At the DFT-r2SCAN level, a Ta3Mo electrode on a-HfO2 (remark: a learned potential made the glass) shows a metal work function after separation from the dielectric of 4.00 eV and an unrelaxed work of separation of 3.11 J/m².
At the DFT-r2SCAN level, a TaW electrode on a-Al2O3 (remark: a learned potential made the glass) shows a metal work function after separation from the dielectric of 4.10 eV and an unrelaxed work of separation of 2.91 J/m².
At the DFT-r2SCAN level, an IrMg electrode on a-Al2O3 (remark: a learned potential made the glass) shows a metal work function after separation from the dielectric of 3.27 eV and an unrelaxed work of separation of 2.12 J/m².
According to DFT-r2SCAN, a Ga3Pt electrode on a-Al2O3 (remark: a learned potential made the glass) has a metal work function after separation from the dielectric of 4.27 eV and an unrelaxed work of separation of 0.696 J/m².
At the DFT-r2SCAN level, a Ni3W electrode on a-Al2O3 (remark: a learned potential made the glass) shows a metal work function after separation from the dielectric of 4.44 eV and an unrelaxed work of separation of 1.54 J/m².
At the DFT-r2SCAN level, an Au electrode on a-HfO2 (remark: a learned potential made the glass) shows a metal work function after separation from the dielectric of 5.12 eV and an unrelaxed work of separation of 0.464 J/m².
According to DFT-r2SCAN, an AgMg electrode on a-HfO2 (remark: a learned potential made the glass) has a metal work function after separation from the dielectric of 3.50 eV and an unrelaxed work of separation of 1.96 J/m².
According to DFT-r2SCAN, a Re3Zr electrode on a-ZrO2 (remark: a learned potential made the glass) has a metal work function after separation from the dielectric of 3.57 eV and an unrelaxed work of separation of 3.44 J/m².
At the DFT-r2SCAN level, a CoSc electrode on a-Al2O3 (remark: a learned potential made the glass) shows a metal work function after separation from the dielectric of 3.01 eV and an unrelaxed work of separation of 3.36 J/m².
According to DFT-r2SCAN, a Ni3Ta electrode on a-HfO2 (remark: a learned potential made the glass) has a metal work function after separation from the dielectric of 4.33 eV and an unrelaxed work of separation of 2.40 J/m².
According to DFT-r2SCAN, Cr on amorphous ZrO2 (remark: a learned potential made the glass) has a metal work function after separation from the dielectric of 4.09 eV and an unrelaxed work of separation of 3.36 J/m².
At the DFT-r2SCAN level, a Rh3Cr electrode on a-ZrO2 (remark: a learned potential made the glass) shows a metal work function after separation from the dielectric of 4.60 eV and an unrelaxed work of separation of 2.00 J/m².
At the DFT-r2SCAN level, a Hf3Mo electrode on a-HfO2 (remark: a learned potential made the glass) shows a metal work function after separation from the dielectric of 3.58 eV and an unrelaxed work of separation of 3.58 J/m².
At the DFT-r2SCAN level, Hf3Ru on amorphous Al2O3 (remark: a learned potential made the glass) shows a metal work function after separation from the dielectric of 3.45 eV and an unrelaxed work of separation of 3.33 J/m².
At the DFT-r2SCAN level, a CoRu electrode on a-ZrO2 (remark: a learned potential made the glass) shows a metal work function after separation from the dielectric of 4.47 eV and an unrelaxed work of separation of 2.01 J/m².
At the DFT-r2SCAN level, Fe3Al on amorphous HfO2 (remark: a learned potential made the glass) shows a metal work function after separation from the dielectric of 4.21 eV and an unrelaxed work of separation of 2.40 J/m².
According to DFT-r2SCAN, a Ni3Al electrode on a-HfO2 (remark: a learned potential made the glass) has a metal work function after separation from the dielectric of 4.33 eV and an unrelaxed work of separation of 2.05 J/m².
At the DFT-r2SCAN level, a Nb3Al electrode on a-Al2O3 (remark: a learned potential made the glass) shows a metal work function after separation from the dielectric of 3.89 eV and an unrelaxed work of separation of 1.98 J/m².
At the DFT-r2SCAN level, Hf3Nb on amorphous ZrO2 (remark: a learned potential made the glass) shows a metal work function after separation from the dielectric of 3.56 eV and an unrelaxed work of separation of 4.29 J/m².
According to DFT-r2SCAN, Ta3Mo on amorphous ZrO2 (remark: a learned potential made the glass) has a metal work function after separation from the dielectric of 4.03 eV and an unrelaxed work of separation of 3.67 J/m².
At the DFT-r2SCAN level, a W3Mn electrode on a-HfO2 (remark: a learned potential made the glass) shows a metal work function after separation from the dielectric of 4.24 eV and an unrelaxed work of separation of 2.98 J/m².
At the DFT-r2SCAN level, a HfSr electrode on a-HfO2 (remark: a learned potential made the glass) shows a metal work function after separation from the dielectric of 2.63 eV and an unrelaxed work of separation of 2.55 J/m².
At the DFT-r2SCAN level, a HfMo electrode on a-Al2O3 (remark: a learned potential made the glass) shows a metal work function after separation from the dielectric of 3.55 eV and an unrelaxed work of separation of 3.66 J/m².
According to DFT-r2SCAN, a Ta3Pb electrode on a-HfO2 (remark: a learned potential made the glass) has a metal work function after separation from the dielectric of 4.25 eV and an unrelaxed work of separation of 0.848 J/m².